Crystal & Symmetry & Functional & Result \\
\hline
Cs$_{3}$BiF$_{6}$ & Fm$\bar{3}$m & G0W0 with spin-orbit coupling & calculated bandgap 6.79 eV \\
EuPt$_{2}$Al$_{2}$ & P$\bar{3}$m1 & DFT (r2SCAN) & formation energy -0.95 eV atom⁻¹ \\
Ba8PbGe3 & Pm & r2SCAN+rVV10 & density 5.33 g/cm³; energy relative to competing phases 6 meV atom⁻¹; energy of cohesion 3.43 eV atom⁻¹ \\
Ba$_{3}$Pb$_{3}$V$_{4}$O$_{16}$ & P1 & DFT (r2SCAN) & mean atomic volume 15.5 A^3/atom \\
Ni$_{4}$AlB$_{4}$ & Immm & DFT-PBE & formation energy -0.23 eV atom⁻¹ \\
LaInS$_{2}$ & R$\bar{3}$m & r2SCAN+rVV10 & net magnetic moment μ 0.00 μ_B/atom \\
CsCuZn$_{2}$Te$_{3}$ & P4$_{2}$/mmc & r2SCAN+rVV10 & density 5.62 g/cm³; energy relative to competing phases 65 meV atom⁻¹; energy of cohesion 2.84 eV atom⁻¹ \\
Cs$_{2}$PdBr$_{2}$Cl$_{3}$ & I4/mmm & HSEsol & net magnetic moment μ 0.00 μ_B/atom \\
BaIr$_{4}$B$_{4}$ & P4$_{2}$/n & DFT-PBEsol & net magnetic moment μ 0.00 μ_B/atom \\
NaInAl$_{2}$S$_{4}$ & P4/mcc & r2SCAN+rVV10 & net magnetic moment μ 0.00 μ_B/atom \\
Ag$_{2}$BeI$_{4}$ & I$\bar{4}$2m & hybrid DFT (HSE06) & calculated bandgap 3.60 eV \\
CaMnF5 & C2/c & the learned potential PET-OMATPES (at r2SCAN+U+rVV10's structures) & ΔE vs. the mixture or the other trial (MLIP) 11 meV atom⁻¹; residual pressure from a machine-learned potential at the DFT-optimized cell 0.9 GPa \\